DFT results

Formula  Space group  Case  Functional  Result
BaSrVO4  Cmcm  -  r2SCAN  DOS near EF (about ±0.4 eV) 0.278 states/eV per atom; spin polarisation near the Fermi level 95.70 %; largest atomic spin magnetic moment 1.005 Bohr magnetons; ΔE_mix vs. I4/mmm Sr2VO4 and I4/mmm Ba2VO4 20.84 meV per atom
Pd2AgZn  Fm-3m  Fe substituting for Pd, 1 in 16  HISS  DOS near EF (about ±0.4 eV) 0.196 states/eV per atom; spin polarisation near the Fermi level 2.39 %; net μ_spin per cell 2.961 Bohr magnetons; largest atomic spin magnetic moment 3.124 Bohr magnetons
NiCuSn2  P-3m1  Pb_Sn, substitution level 1/18  LDA  DOS near EF (about ±0.4 eV) 0.423 states/eV per atom
Y4Au3Zn  P4/mmm  Sn substituting for Zn, 1 in 4  HSE06  DOS near EF (about ±0.4 eV) 0.485 states/eV per atom